| Formula | Space group | Case | experiment | Theory | Result |
|---|---|---|---|---|---|
| γ-cuprous bromide | F$\bar{4}$3m | - | a = 5.69 Å (γ, cubic), density 5 g/cm³ | DFT-r2SCAN | length of lattice vector a 5.656 Å; ρ 5.265 g/cm³; ⟨d$_{NN}$⟩ 2.449 Å |
| HfSn$_4$Se$_{10}$ | P$\bar{3}$m1 | uniaxial [1$\bar{1}$00] strain of -3% | - | HSE06+D3 | length of lattice vector a 3.720 Å; unit-cell parameter c 31.97 Å; ρ 6.139 g/cm³; ⟨d$_{NN}$⟩ 2.656 Å; smallest first-neighbour distance of hafnium 2.646 Å; longest center-to-vertex distance in the Hf coordination polyhedron 2.675 Å |